Calculated properties

SrCa2AsN (P4/mmm) by r2SCAN -> EFG tensor eigenvalue Vzz for N -0.64 ×10²¹ V/m², N-site field-gradient asymmetry parameter 0.00, N quadrupolar coupling magnitude 0.316 MHz, highest ν_NQR(N) 0.237 MHz
Sr2As2O7 (C2/m) by r2SCAN -> EFG tensor eigenvalue Vzz for Sr 5.26 ×10²¹ V/m², Sr-site field-gradient asymmetry parameter 0.34, Sr quadrupolar coupling magnitude 38.8 MHz, highest ν_NQR(Sr) 6.40 MHz, EFG tensor eigenvalue Vzz for As 16.2 ×10²¹ V/m², As-site field-gradient asymmetry parameter 0.06
NpSn3 (Pm-3m), Mössbauer hyperfine parameters of 119Sn by r2SCAN -> EFG tensor eigenvalue Vzz for Sn 17.7 ×10²¹ V/m²
ZrNi6Si4 (P-6m2) by r2SCAN -> EFG tensor eigenvalue Vzz for Zr -5.55 ×10²¹ V/m², Zr-site field-gradient asymmetry parameter 0.00, Zr quadrupolar coupling magnitude 23.6 MHz, highest ν_NQR(Zr) 7.09 MHz
AuInSe2 (C2) by r2SCAN+rVV10 -> EFG tensor eigenvalue Vzz for In 10.6 ×10²¹ V/m², In-site field-gradient asymmetry parameter 0.46, In quadrupolar coupling magnitude 198 MHz, highest ν_NQR(In) 32.4 MHz, EFG tensor eigenvalue Vzz for Se -15.4 ×10²¹ V/m², Se-site field-gradient asymmetry parameter 0.27
Sr2CaAu4Ga3 (P-4m2) by r2SCAN -> EFG tensor eigenvalue Vzz for Sr 2.29 ×10²¹ V/m², Sr-site field-gradient asymmetry parameter 0.11, Sr quadrupolar coupling magnitude 16.9 MHz, highest ν_NQR(Sr) 2.81 MHz, EFG tensor eigenvalue Vzz for Ca 2.11 ×10²¹ V/m², Ca-site field-gradient asymmetry parameter 0.00
Ti4Co2Ni3 (C2/m) by r2SCAN -> EFG tensor eigenvalue Vzz for Co -1.72 ×10²¹ V/m², Co-site field-gradient asymmetry parameter 0.30, Co quadrupolar coupling magnitude 17.5 MHz, highest ν_NQR(Co) 3.71 MHz
YNb2Co9 (R-3m) by r2SCAN -> EFG tensor eigenvalue Vzz for Y 5.10 ×10²¹ V/m², Y-site field-gradient asymmetry parameter 0.00, EFG tensor eigenvalue Vzz for Nb 6.20 ×10²¹ V/m², Nb-site field-gradient asymmetry parameter 0.00, Nb quadrupolar coupling magnitude 47.9 MHz, highest ν_NQR(Nb) 7.99 MHz
Rb2ScGaI6 (R-3) by r2SCAN+rVV10 -> EFG tensor eigenvalue Vzz for I 23.7 ×10²¹ V/m², I-site field-gradient asymmetry parameter 0.05, I quadrupolar coupling magnitude 394 MHz, highest ν_NQR(I) 118 MHz
Gd2Cu2O2TeSe (P4mm) by r2SCAN -> EFG tensor eigenvalue Vzz for Cu 1.02 ×10²¹ V/m², Cu-site field-gradient asymmetry parameter 0.11, Cu quadrupolar coupling magnitude 5.43 MHz, highest ν_NQR(Cu) 2.72 MHz, EFG tensor eigenvalue Vzz for O 0.55 ×10²¹ V/m², O-site field-gradient asymmetry parameter 0.77
V2CAs MAX phase by r2SCAN -> EFG tensor eigenvalue Vzz for V 1.37 ×10²¹ V/m², V-site field-gradient asymmetry parameter 0.00, V quadrupolar coupling magnitude 1.72 MHz, highest ν_NQR(V) 0.369 MHz, EFG tensor eigenvalue Vzz for C 0.31 ×10²¹ V/m², C-site field-gradient asymmetry parameter 0.00
LaMg3In2 (C2/m) by r2SCAN -> EFG tensor eigenvalue Vzz for La 6.48 ×10²¹ V/m², La-site field-gradient asymmetry parameter 0.02, La quadrupolar coupling magnitude 32.3 MHz, highest ν_NQR(La) 6.91 MHz
Y6AlS3 (P21/m) by r2SCAN+rVV10 -> EFG tensor eigenvalue Vzz for Al 1.56 ×10²¹ V/m², Al-site field-gradient asymmetry parameter 0.93, Al quadrupolar coupling magnitude 5.53 MHz, highest ν_NQR(Al) 1.48 MHz
La4PtPSe2 (P2/m) by r2SCAN+rVV10 -> EFG tensor eigenvalue Vzz for P 0.93 ×10²¹ V/m², P-site field-gradient asymmetry parameter 0.42
LaNiPdSnSb (P4/nmm) by r2SCAN -> EFG tensor eigenvalue Vzz for La 4.24 ×10²¹ V/m², La-site field-gradient asymmetry parameter 0.00, La quadrupolar coupling magnitude 21.1 MHz, highest ν_NQR(La) 4.52 MHz, EFG tensor eigenvalue Vzz for Ni -0.46 ×10²¹ V/m², Ni-site field-gradient asymmetry parameter 0.00
Sr6BiAl(BO3)6 (R-3) by r2SCAN -> EFG tensor eigenvalue Vzz for B 3.10 ×10²¹ V/m², B-site field-gradient asymmetry parameter 0.21, B quadrupolar coupling magnitude 3.05 MHz, highest ν_NQR(B) 1.53 MHz
Ni2RuInB (P4/mmm) by r2SCAN -> EFG tensor eigenvalue Vzz for Ni 1.99 ×10²¹ V/m², Ni-site field-gradient asymmetry parameter 0.85, Ni quadrupolar coupling magnitude 7.81 MHz, highest ν_NQR(Ni) 4.35 MHz, EFG tensor eigenvalue Vzz for Ru -8.53 ×10²¹ V/m², Ru-site field-gradient asymmetry parameter 0.00
laurionite-type Sr(OH)I by r2SCAN -> EFG tensor eigenvalue Vzz for Sr 7.84 ×10²¹ V/m², Sr-site field-gradient asymmetry parameter 0.80, Sr quadrupolar coupling magnitude 57.8 MHz, highest ν_NQR(Sr) 9.11 MHz, EFG tensor eigenvalue Vzz for O 13.1 ×10²¹ V/m², O-site field-gradient asymmetry parameter 0.02
LiSr2Pt4Ge3 (P-4m2) by r2SCAN -> EFG tensor eigenvalue Vzz for Li 0.09 ×10²¹ V/m², Li-site field-gradient asymmetry parameter 0.00, Li quadrupolar coupling magnitude 0.087 MHz, highest ν_NQR(Li) 0.043 MHz, EFG tensor eigenvalue Vzz for Sr -2.26 ×10²¹ V/m², Sr-site field-gradient asymmetry parameter 0.10
LaSnSi (Cmcm) by r2SCAN -> EFG tensor eigenvalue Vzz for La -2.36 ×10²¹ V/m², La-site field-gradient asymmetry parameter 0.28, La quadrupolar coupling magnitude 11.8 MHz, highest ν_NQR(La) 2.50 MHz, EFG tensor eigenvalue Vzz for Sn -20.6 ×10²¹ V/m², Sn-site field-gradient asymmetry parameter 0.51
K3SmAs2S8 (C2/c) by r2SCAN+rVV10 -> EFG tensor eigenvalue Vzz for As -4.19 ×10²¹ V/m², As-site field-gradient asymmetry parameter 0.17, As quadrupolar coupling magnitude 31.5 MHz, highest ν_NQR(As) 15.8 MHz
Rb2Ag2NpS4 (C2/m) by r2SCAN+rVV10 -> EFG tensor eigenvalue Vzz for Rb -2.86 ×10²¹ V/m², Rb-site field-gradient asymmetry parameter 0.11, Rb quadrupolar coupling magnitude 9.23 MHz, highest ν_NQR(Rb) 4.63 MHz, EFG tensor eigenvalue Vzz for Ag 1.82 ×10²¹ V/m², Ag-site field-gradient asymmetry parameter 0.47
FrKSnO3 (C2/c) by r2SCAN -> EFG tensor eigenvalue Vzz for Sn 9.12 ×10²¹ V/m², Sn-site field-gradient asymmetry parameter 0.89
Sr2InZrS5 (Cmc2_1) by r2SCAN -> EFG tensor eigenvalue Vzz for In 14.5 ×10²¹ V/m², In-site field-gradient asymmetry parameter 0.68, In quadrupolar coupling magnitude 270 MHz, highest ν_NQR(In) 43.3 MHz, EFG tensor eigenvalue Vzz for Zr -6.05 ×10²¹ V/m², Zr-site field-gradient asymmetry parameter 0.64
NiCoRhO4 (P4122) by r2SCAN+U -> EFG tensor eigenvalue Vzz for Ni -0.68 ×10²¹ V/m², Ni-site field-gradient asymmetry parameter 0.71, Ni quadrupolar coupling magnitude 2.65 MHz, highest ν_NQR(Ni) 1.43 MHz, EFG tensor eigenvalue Vzz for Co -0.72 ×10²¹ V/m², Co-site field-gradient asymmetry parameter 0.07
Zr6RuAs2 (P-62m) by r2SCAN -> EFG tensor eigenvalue Vzz for Ru 16.0 ×10²¹ V/m², Ru-site field-gradient asymmetry parameter 0.00, Ru quadrupolar coupling magnitude 178 MHz, highest ν_NQR(Ru) 53.5 MHz, EFG tensor eigenvalue Vzz for As -1.32 ×10²¹ V/m², As-site field-gradient asymmetry parameter 0.00
Cs2KNpF6 (R-3m) by r2SCAN+U -> EFG tensor eigenvalue Vzz for Cs -0.29 ×10²¹ V/m², Cs-site field-gradient asymmetry parameter 0.00, Cs quadrupolar coupling magnitude 0.024 MHz, highest ν_NQR(Cs) 0.005 MHz, EFG tensor eigenvalue Vzz for K 0.39 ×10²¹ V/m², K-site field-gradient asymmetry parameter 0.00
Pd2Si (P4/nmm) by r2SCAN -> EFG tensor eigenvalue Vzz for Si -2.81 ×10²¹ V/m², Si-site field-gradient asymmetry parameter 0.00
NbCoAs (Pnma) by r2SCAN -> EFG tensor eigenvalue Vzz for Nb -3.74 ×10²¹ V/m², Nb-site field-gradient asymmetry parameter 0.99, Nb quadrupolar coupling magnitude 28.9 MHz, highest ν_NQR(Nb) 4.42 MHz, EFG tensor eigenvalue Vzz for Co 1.42 ×10²¹ V/m², Co-site field-gradient asymmetry parameter 0.56
Rb2Y2UTe6 (C2/m) by r2SCAN+rVV10 -> EFG tensor eigenvalue Vzz for Rb -3.10 ×10²¹ V/m², Rb-site field-gradient asymmetry parameter 0.03, Rb quadrupolar coupling magnitude 10.0 MHz, highest ν_NQR(Rb) 5.00 MHz, EFG tensor eigenvalue Vzz for Y 0.12 ×10²¹ V/m², Y-site field-gradient asymmetry parameter 0.36
Hg5Sb2Br5 (P-1) by r2SCAN+rVV10 -> EFG tensor eigenvalue Vzz for Sb 42.7 ×10²¹ V/m², Sb-site field-gradient asymmetry parameter 0.03, Sb quadrupolar coupling magnitude 561 MHz, highest ν_NQR(Sb) 168 MHz
Ca8PtZn2 (C2/m) by r2SCAN -> EFG tensor eigenvalue Vzz for Zn -2.39 ×10²¹ V/m², Zn-site field-gradient asymmetry parameter 0.81, Zn quadrupolar coupling magnitude 7.05 MHz, highest ν_NQR(Zn) 1.92 MHz